When Si2C(100) surface (space group #119) (thickness t = 9.7 Å) is calculated with non-SCC DFTB (tight binding), the E_surf is 1.55 J/m2.
When Al4AsPSb2 (space group C2) is calculated with DFT (PBEsol), the direction-averaged hole mass mh (harmonic mean) is 0.258 m₀ and the energy relative to the composition-weighted average of Al2AsSb and Al2PSb in their I-42d forms is 1.025 meV atom⁻¹.
We ran DFT (PBEsol) on NbSi2C3(010) surface (space group #44) (thickness t = 9.7 Å) and found that its electronic DOS in a window of about ±0.2 eV centered on the Fermi energy is 0.271 states/eV per atom.
When Mg2Hf2CuAgZn2 (space group #115) is calculated with r2SCAN meta-GGA, the energy relative to the composition-weighted average of MgHfCuZn and MgHfAgZn in their F-43m forms is -0.048 meV atom⁻¹.
We ran HSE06 hybrid DFT on a neutral Cd vacancy defect (VCd) (site 1 of 2) in Cd2Zn5S7 (space group #160) (42-site supercell, all Δμ = 0 relative to the elemental phases) (remark: doubtful: it includes the strain energy of another functional's geometry) and found that its defect formation enthalpy ΔHf is 4.62 eV.
When Cd2Zn2Hg2S5Te (space group #1) is calculated with HSE06 hybrid DFT, the mean bond length at the Hg site for 4-fold coordination is 2.604 Å.
When Ta5W(110) surface (space group #123) (thickness t = 6.9 Å) is calculated with DFT (PBEsol), the electron work function is 4.85 eV.
When Sr2NbN3 (space group C2/c) is calculated with PET-MAD-S 1.6 (machine-learned potential), the ΔEf is -1.33 eV per atom.